With RPBE, we obtain for a single Zr adatom at a densely packed step edge of Nb(110) (remark: the same calculation in r2SCAN+rVV10 missed its lab check on barriers; the slab's magnetism may be an artefact) a diffusion barrier for hopping along the lower step edge of 0.277 eV, a step-descent barrier by hopping, from the upper step edge of 1.296 eV and an exchange barrier for interlayer transport down the step, measured from the upper-edge site of 0.531 eV.
Calculations on an O atom (bonded to 2 In and 2 Zn; 3.15 Å from the defect) at an O vacancy with one H 3.0 Å away (charge -1; as H on metal; the missing O was bonded to 1 In and 2 Zn; the metals nearest to the vacant site are In at 1.5 Å, Zn at 1.7 Å, Zn at 2.6 Å, Ga at 3.1 Å and Zn at 3.1 Å) in amorphous multicomponent oxide with In, Ga and Zn cations in a mole ratio of 1:1:4 with r2SCAN (remark: such values missed their lab check; a learned potential made the glass; metals trap two of the electrons, and in HSE06 such forms are almost never as stable as charge +1) yield a C_Q(¹⁷O) of 2.84 MHz and an asymmetry parameter η of the electric field gradient tensor of 0.51.
Calculations on the reaction AsH2C(CH3)3(g) + CH3* → AsHC(CH3)3* + CH4(g) (exchange with a surface group; the molecule's H atom bonds to the surface group's C atom, and the rest of the molecule stays on the surface) at a surface In atom on otherwise clean InP(111)A with the 2×2 reconstruction (H on an adjacent P, 1.80 nm² surface cell) with r2SCAN+rVV10 yield a ZPE correction to the activation barrier, relative to the adsorbed state of -0.07 eV, a zero-point correction to E_TS, with the separated reactants as the zero of energy of -0.06 eV, a zero-point correction to E_ads before reaction of 0.01 eV and a change in the reaction energy on including ZPE, for separated reactants going to separated products of 0.04 eV.
Calculations on polar orthorhombic (Pca21) ZrO2 with uncompensated vacancies on 1.56% of the O sites ((001) film at 0% biaxial strain, Zr32O63 cell, uniform polarization reversal with the polar and spacer layers swapping roles) with r2SCAN (remark: not checked against measurements) yield an energy of the switched state referenced to the as-built state, dopants staying on the same sites of 7.8 meV per formula unit and a P_s along c (ΔP/2) of 52.1 μC cm⁻².
With RPBE//r2SCAN+rVV10, we obtain for the removal of one surface atom as AsBr3(g) on initially clean GaAs(110) with 4.4 adsorbed HBr molecules per nm² (lateral cell area of 1.35 nm²) (remark: not checked against measurements; an upper bound) a ΔE_removal at the most favorable site found, with any ligands drawn from the surface of 3.33 eV.
With LAK on r2SCAN geometries, we obtain for an In atom (bonded to 5 O at 2.10 to 2.24 Å) in a-InGaO (In:Ga = 2:1) (quenched sample no. 8, free of defects) (remark: such values missed their lab check, which had only other elements; a learned potential made the glass) a C_Q(¹¹⁵In) of 268 MHz.
Calculations on an O atom (neighbours In at 2.05 Å (which has 5 O), In at 2.09 Å (5 O), In at 2.18 Å (5 O); 2.56 Å from the defect) at an O vacancy holding one H (charge +1; as H on metal; the missing O was bonded to 3 In and 1 Ga; nearest metals Ga at 1.8 Å, In at 2.2 Å, In at 2.5 Å, In at 2.8 Å and In at 3.6 Å) in amorphous multicomponent oxide with In, Ga and Zn cations in a mole ratio of 10:1:1 with HSE06 on r2SCAN geometries (remark: such values missed their lab check; a learned potential made the glass; the structure isn't a minimum in HSE06) yield a C_Q(¹⁷O) of 5.98 MHz and an asymmetry parameter η of the electric field gradient tensor of 0.80.
Calculations on the band of the Hf-Cl stretch of Cl bonded to Hf (mixed with the motion of the slab's own bonds; one mode per cell) at the reacting site before the step O-HfCl3* + H2O → O-HfCl2(OH)* + HCl (earlier: HfCl4 binds at O-H and loses Cl as HCl) on amorphous InGaZnO4 with 6.9 OH per nm² (1.2 nm² cell) with r2SCAN+rVV10 (remark: not checked against measurements; one small patch, and a learned potential made the glass; other bonds also changed, which the equation doesn't show; less sure, as it couples to atoms that were held) yield an IR intensity per cell with the field normal to the surface of 15 km/mol.